First-principles data

formula & symmetry & measured & theory & result \\
\hline
SrMgSn & Pnma, orthorhombic & - & DFT (r2SCAN) & interband ε2 (3 eV) 18; interband ε2 (5 eV) 4.5 \\
C$_{34}$H$_{18}$O$_2$ & C2, monoclinic & - & r2SCAN+rVV10 shifted to the HSE06 gap & calculated onset above band gap 0.15 eV; onset of direct absorption at 10 per μm 2.68 eV; direct absorption at 589 nm 0.00 per μm; efficiency of an ideal solar cell 0.5 μm thick by direct absorption 7.1 % \\
Na2MnRh2S6 & C2/m & - & DFT (r2SCAN) & electrons per atom (filled shells, Mn 3d) 5.2; band centre from the valence band top (filled shells, Mn 3d) -3.39 eV; electrons per atom (filled shells, Rh 4d) 7.8; band centre from the valence band top (filled shells, Rh 4d) -2.34 eV; electrons per atom (filled shells, S 3p) 4.6; band centre from the valence band top (filled shells, S 3p) -3.11 eV \\
SbSeBr & Pnma, orthorhombic & density 5.57 g/cm³ (298 K, X-ray) & r2SCAN+rVV10 & shear modulus 10.1 GPa; Young's modulus 26.4 GPa; Poisson ratio 0.30; density 5.37 g/cm³; hydrostatic bulk modulus 21.2 GPa; universal anisotropy index 2.0 \\
HfFe$_4$As$_2$ & P4$_2$/mnm, tetragonal & - & DFT (r2SCAN) & field gradient Vzz (Hf) 5.50 ×10²¹ V/m²; field gradient's asymmetry (Hf) 0.74; quadrupole coupling size (Hf) 449 MHz; highest NQR line (Hf) 90.5 MHz; field gradient Vzz (Fe) 2.52 ×10²¹ V/m²; field gradient's asymmetry (Fe) 0.94 \\
Sr$_3$Pd$_{20}$Si$_6$ & Fm-3m, cubic & - & DFT (r2SCAN) & colour CIELAB (L*) 76; colour CIELAB (a*) 6; colour CIELAB (b*) 6; colour CIELAB (C*) 8 \\
Mn$_4$Fe$_2$Sb$_3$ & P-4m2, tetragonal & - & DFT (r2SCAN) & electrons per atom (filled shells, Mn 3d) 5.6; band centre from the Fermi level (filled shells, Mn 3d) -3.59 eV; electrons per atom (filled shells, Fe 3d) 6.9; band centre from the Fermi level (filled shells, Fe 3d) -2.63 eV; electrons per atom (filled shells, Sb 5s) 1.7; band centre from the Fermi level (filled shells, Sb 5s) -10.41 eV \\
Nb$_2$GaC & R-3m, rhombohedral & - & DFT (r2SCAN) & states at the Fermi level per eV per atom of its element (Nb 4d) 0.65; states at the Fermi level per eV per atom of its element (Ga 4s) 0.085; states at the Fermi level per eV per atom of its element (Ga 4p) 0.21; states at the Fermi level per eV per atom of its element (C 2p) 0.11 \\
Y$_2$SbSe & Pmmn, orthorhombic & - & r2SCAN+rVV10 & mean interband ε2 from 800 to 2500 nm 3.3 \\
Hf$_5$TiIn$_6$ & Immm, orthorhombic & - & DFT (r2SCAN) & field gradient Vzz (Ti) 3.31 ×10²¹ V/m²; field gradient's asymmetry (Ti) 0.20; quadrupole coupling size (Ti) 19.8 MHz; highest NQR line (Ti) 4.22 MHz \\
CrFe$_5$Ni$_6$ & C2/m, monoclinic & - & DFT (r2SCAN) & field gradient Vzz (Cr) -0.99 ×10²¹ V/m²; field gradient's asymmetry (Cr) 0.79; quadrupole coupling size (Cr) 3.60 MHz; highest NQR line (Cr) 1.98 MHz \\
La$_2$Ir$_3$AgGa$_4$ & P-4m2, tetragonal & - & DFT (r2SCAN) & mean Bader charge (La) 1.64 e; mean Bader charge (Ir) -1.41 e; mean Bader charge (Ag) -0.36 e; mean Bader charge (Ga) 0.33 e \\
LaNiPdGa & P-6m2, hexagonal & - & DFT (r2SCAN) & plasma frequency 4.79 eV; rms Fermi velocity 5.33 ×10⁵ m/s; resistivity times mean free path 12.2 ×10⁻¹⁶ Ω m²; lowest plasma frequency 3.78 eV; highest plasma frequency 5.22 eV; resistivity times mean free path along best axis 10.6 ×10⁻¹⁶ Ω m² \\
Ce6PuO12 & R-3 & - & r2SCAN+U & states at the Fermi level per eV per atom of its element (Ce 5d) 0.033; states at the Fermi level per eV per atom of its element (Ce 4f) 4.13; states at the Fermi level per eV per atom of its element (Pu 6d) 0.060; states at the Fermi level per eV per atom of its element (Pu 5f) 0.26; states at the Fermi level per eV per atom of its element (O 2p) 0.038 \\
TaRu$_5$ & Cmmm, orthorhombic & - & DFT (r2SCAN) & wavelength (dip in reflectance) 530 nm; reflectance (dip in reflectance) 65 % \\
Cr$_3$TeO$_8$ & P6$_3$mc, hexagonal & - & r2SCAN + spin-orbit coupling & orbital moments (spins along c, Cr) -0.026 μB; orbital moments (spins along a, Cr) -0.030 μB \\